Computed values

CuGaSe2, doped with 10^19 cm⁻³ Zn, grown at 800 °C with anion share 1 and copper share 1
functional: VASP (PBEsol)
acceptor level EA: 0.0408 eV
chemical potential excess over saturation: -0.603 eV

Ag deposited on +2%-strained Ag(100) at 260 K and 0.05 ML/s
functional: GGA-PBE
step-down diffusion barrier: 0.453 eV

RaCuN [No. 63], (100)-oriented surface
functional: r2SCAN+rVV10
surface energy γ: 0.65 J m⁻²

YPt2Si [No. 62], (101)-oriented surface
functional: RPBE
E_ads(C) from RPBE: 2.76 eV
RPBE-calculated adsorption energy E_ads for CH3: 0.16 eV
relative adsorption energy Ead(C) − Ead(CH3) at the RPBE level: 2.59 eV